Calculated properties

crystal	symmetry	system	functional	remark	result
Mg4P2ClI	R-3m	-	HSE06	-	theoretical energy band gap 1.80 eV
L12 Pt₃Ga	-	+4.5% shear deformation between [110] and [001]	r²SCAN	-	density of states N(E) averaged over approximately E_F ± 0.2 eV 0.629 states/eV per atom; Fermi-surface average of v_F 3.671 10⁵ m/s; E_strained − E_unstrained 9.797 meV/atom; shear stress τ 4.619 GPa
orthorhombic Co₃PdMn₂	Amm2	-	HSE06	-	density of states N(E) averaged over approximately E_F ± 0.2 eV 0.370 states/eV per atom; spin polarisation in the vicinity of the Fermi level -48.10 %; maximum atom-resolved spin moment 3.796 μ_B
monoclinic C₁₂H₁₂Se₄	C2/m	pressure: 4.5 GPa	LDA	-	theoretical min. direct gap 1.316 eV
cubic NbIrSi	F-43m	-	LDA	-	lowest zone-center optical phonon frequency (negative if imaginary) 236.5 cm⁻¹
MgGa2SiN4	I-42m	-	WC	-	m_h* (harmonic average over directions) 0.984 m_e
trigonal CuInNiSn₂	P3m1	-	LDA	-	density of states N(E) averaged over approximately E_F ± 0.2 eV 0.412 states/eV per atom
SrHOCl	P63mc	+1.5% biaxial strain in the (11-20) plane	r²SCAN	-	E_strained − E_unstrained 1.432 meV/atom; mean in-plane stress σ_∥ (positive = tensile) 0.979 GPa
rhombohedral Mn₃Pt₂Fe₃	R-3m	pressure: 1.5 GPa	HISS	not the ground state; doubtful: the run may have ended in a false, metastable or unconverged electronic or spin state	magnetization M 2.28 μ_B/atom
Li2Si3O7	Pbcm	+1.6% uniaxial strain along [100], other dimensions held	r²SCAN	doubtful	m_h* (harmonic average over directions) 4.537 m_e
orthorhombic Ag₂CuPS₄	Ama2	-	MACE-MPA-0 (machine-learned potential)	-	ΔH_f -0.21 eV atom⁻¹
tetragonal Y₄CuZn	P4/mmm	-	MACE-MPA-0 (machine-learned potential)	-	ΔH_f -0.18 eV atom⁻¹